| formula | space group | case | method | remark | result |
|---|---|---|---|---|---|
| (101)-oriented tetragonal ErV2Ga4 surface | #139 | 4.0-Å-thick slab | PBEsol+DMFT | - | largest local d moment surviving at long times in the paramagnet 0.356 μB; maximum instantaneous local moment of a d shell 1.851 μB; effective mass enhancement 1.186 |
| tetragonal BaMnPF | #129 | - | PBEsol+DMFT | - | largest local d moment surviving at long times in the paramagnet 4.646 μB; maximum instantaneous local moment of a d shell 4.686 μB |
| trigonal NiRe2O8 | #164 | - | PBEsol+DMFT | - | largest local d moment surviving at long times in the paramagnet 1.812 μB; maximum instantaneous local moment of a d shell 1.876 μB |
| rhombohedral IrRh2In4 | #166 | - | PBEsol+DMFT | - | largest local d moment surviving at long times in the paramagnet 0.068 μB; maximum instantaneous local moment of a d shell 1.125 μB; effective mass enhancement 1.064 |
| rhombohedral NiSeS | #166 | isolated sheet, 1L nanosheet | PBEsol+DMFT | - | largest local d moment surviving at long times in the paramagnet 0.136 μB; maximum instantaneous local moment of a d shell 1.100 μB; effective mass enhancement 1.236 |
| HFeO2 | P1 | neutral O interstitial, 32-atom cell | PBEsol+DMFT | - | largest local d moment surviving at long times in the paramagnet 4.721 μB; maximum instantaneous local moment of a d shell 4.746 μB |
| hexagonal TiCrC | #189 | - | PBEsol+DMFT | - | largest local d moment surviving at long times in the paramagnet 0.687 μB; maximum instantaneous local moment of a d shell 2.024 μB |
| VSn3S6Se2 | Cm | - | PBEsol+DMFT | - | largest local d moment surviving at long times in the paramagnet 1.114 μB; maximum instantaneous local moment of a d shell 1.930 μB |
| (001)-oriented monoclinic GdRuO4 surface | #14 | 3.6-Å-thick slab | PBEsol+DMFT | not the ground state | largest local d moment surviving at long times in the paramagnet 1.032 μB; maximum instantaneous local moment of a d shell 1.855 μB; effective mass enhancement 2.572 |
| AlB2-type NbB2 | - | substitutional aluminum impurity at the boron site, 12.5% Al-doped | PBEsol+DMFT | - | largest local d moment surviving at long times in the paramagnet 0.079 μB; maximum instantaneous local moment of a d shell 1.692 μB |
| tetragonal FeCo5Ga4 | #123 | - | PBEsol+DMFT | - | largest local d moment surviving at long times in the paramagnet 2.516 μB; maximum instantaneous local moment of a d shell 2.740 μB |
| Mn2CoAl | F-43m | - | PBEsol+DMFT | - | largest local d moment surviving at long times in the paramagnet 3.174 μB; maximum instantaneous local moment of a d shell 3.426 μB |
| (10-10)-oriented hexagonal La3CoAl3Si2 surface | #189 | 6.1-Å-thick slab | PBEsol+DMFT | - | largest local d moment surviving at long times in the paramagnet 0.338 μB; maximum instantaneous local moment of a d shell 1.469 μB; effective mass enhancement 1.214 |
| rhombohedral MnPdTe | #160 | - | PBEsol+DMFT | - | largest local d moment surviving at long times in the paramagnet 4.179 μB; maximum instantaneous local moment of a d shell 4.234 μB |
| trigonal Ba3FeSn2O9 | #164 | substitutional calcium impurity at the barium site (site 2 of 2), 1-in-9 replacement | PBEsol+DMFT | - | largest local d moment surviving at long times in the paramagnet 3.934 μB; maximum instantaneous local moment of a d shell 4.070 μB |
| rhombohedral BaLa2RuO6 | #148 | - | PBEsol+DMFT | - | largest local d moment surviving at long times in the paramagnet 1.735 μB; maximum instantaneous local moment of a d shell 2.098 μB |